Calculated properties

We ran r²SCAN+rVV10 on the reaction SiH4 → SiH3* + H* (dissociative adsorption) on bare m-HfO2(-111) (lateral cell size 1.31 nm²) (remark: charges from the smooth valence density) and found that its total atomic charge from Bader analysis of the atoms that came from the gas, at the TS is 0.24 e and its adsorbed-product Bader charge summed over the atoms from the gas is 0.29 e. We ran r²SCAN+rVV10 on the etch step *YF2 + HCl(g) → *YF2-Cl + H (on 1 O) (HCl splitting its H-Cl bond) on fluorinated bixbyite Y2O3(111), with 9.3 F per nm² (at a site with one Y that starts bonded to O at 2.20, O at 2.22, O at 2.28, O at 2.33, F at 2.29 and F at 2.38 Å, 1.94 nm² cell) (remark: the surface has many forms, and lower ones may exist; charges from the smooth valence density) and found that its net charge of the gas-derived atoms from Bader analysis of the adsorbed product state is -0.09 e. When the etch step Cl2(g) → Cl (on 1 O and 1 Zn) + Cl (on 2 Zn), with the surface's Zn-O formed, and Zn-O parted (Cl2 breaking its Cl-Cl bond) on bare wz-ZnO(10-10) slab (1.34 nm² slab model) is calculated with r²SCAN+rVV10 (remark: charges from the smooth valence density), the q_Bader(TS) summed over the atoms from the gas is -0.48 e and the net charge of the gas-derived atoms from Bader analysis of the adsorbed product state is -0.45 e. When the etch step (*O)3SiF + HCl(g) → (*O)2SiClF + *OH (HCl breaking the Si-O back bond) on α-cristobalite SiO2(101) with 4.9 NH2 per nm² (1.63 nm² cell) is calculated with r²SCAN+rVV10 (remark: the surface is metastable, as it has a lower form; charges from the smooth valence density), the q_Bader(TS) summed over the atoms from the gas is -0.08 e and the net charge of the gas-derived atoms from Bader analysis of the adsorbed product state is -0.08 e. When the etch step HCl(g) → Cl (on 1 Zr) + H (on 1 O) (HCl splitting its H-Cl bond, starting over Zr and O) on fluorinated monoclinic ZrO2(001), with 7.5 bridging F per nm² (1.07 nm² slab model) is calculated with r²SCAN+rVV10 (remark: charges from the smooth valence density), the net charge of the gas-derived atoms from Bader analysis of the adsorbed product state is 0.02 e. We ran r²SCAN+rVV10 on the reaction AsH3(g) → AsH2* + H* (dissociative adsorption; AsH2 goes to the Al atom and H to the N atom) at two bonded surface atoms (bare Al and bare N) on clean AlN(11-20) (1.07 nm² cell) (remark: charges from the smooth valence density) and found that its total atomic charge from Bader analysis of the atoms that came from the gas, at the TS is -0.21 e and its adsorbed-product Bader charge summed over the atoms from the gas is -0.28 e. We ran r²SCAN+rVV10 on the etch step *GaCl2 + HCl(g) → *GaCl2-Cl + H (on 1 As), where Cl is shared with Ga (HCl splitting its H-Cl bond; once the site has reacted with 2 HCl) on pristine GaAs(110) (1.35 nm² slab model) (remark: charges from the smooth valence density) and found that its net charge of the gas-derived atoms from Bader analysis of the adsorbed product state is -0.78 e.